1. dissociative electron capture by gaseous SiHFBr to give SiHF⁻ and atomic bromine: r2SCAN-D4//ωB97X-D3(BJ) (remark: not checked against measurements) thermodynamic threshold energy at 0 K 2.10 eV
2. gas-phase ion-pair dissociation e⁻ + H2CN → CH2⁻ + N⁺ + e⁻, parent molecule: methaniminyl radical: B2GP-PLYP-D3(BJ)//ωB97X-D3(BJ) (remark: not checked against measurements) thermodynamic threshold energy at 0 K 20.24 eV
3. reaction Si(NC4H8)(g) + e⁻ → Si⁻(g) + NC4H8(g), ligand: pyrrolidino: CCSD(T)//ωB97X-D3(BJ) (remark: not checked against measurements) thermodynamic threshold energy at 0 K 2.49 eV
4. dissociative ionisation of gas-phase B2(OH)4 by electron impact, giving B(OH)2⁺, neutral B(OH)2 and 2 outgoing electrons, parent molecule: tetrahydroxydiboron: r2SCAN-D4//ωB97X-D3(BJ) (remark: not checked against measurements) thermodynamic threshold energy at 0 K 10.93 eV
5. dissociative electron attachment to gas-phase IrH2F yielding F⁻ and IrH2: r2SCAN-D4//ωB97X-D3(BJ) (remark: not checked against measurements) thermodynamic threshold energy at 0 K 0.88 eV
6. gas-phase ion-pair formation e⁻ + MoCpH(CO)3 → MoH(CO)3⁺ + Cp⁻ + e⁻: PBE0-D3(BJ)//ωB97X-D3(BJ) (remark: not checked against measurements) thermodynamic threshold energy at 0 K 10.44 eV
7. reaction In(OSiH3)(g) + e⁻ → In⁻(g) + SiH3O(g): CCSD(T)//ωB97X-D3(BJ) (remark: not checked against measurements; an atom's spin-orbit lowering may be too small) thermodynamic threshold energy at 0 K 4.21 eV
8. gas-phase dissociative electron attachment e⁻ + ZrCpMe → ZrMe + Cp⁻: B2GP-PLYP-D3(BJ)//ωB97X-D3(BJ) (remark: not checked against measurements; a ground state's spin is unsure; spin-contaminated) thermodynamic threshold energy at 0 K 2.91 eV